{"formula": "α-Li3N", "case": "element: Li", "xc": "LDA", "field gradient Vzz at Li [10²¹ V/m²]": -0.705, "asymmetry η of the gradient at Li": 0.00, "quadrupole coupling of ⁷Li [MHz]": 0.682, "quadrupole resonance frequency of ⁷Li [MHz]": 0.341}